First-principles data

With ωB97M-V//ωB97X-D3(BJ), we obtain for the protolytic elimination of HF from NbHF4 + H2 to form NbH2F3 in the gas phase an Eckart κ(T) for the highest transition state at T = 100 °C of 1, an Eckart κ(T) for the highest transition state at T = 200 °C of 1, an Eckart κ(T) for the highest transition state at T = 300 °C of 1 and an Eckart κ(T) for the highest transition state at T = 400 °C of 1.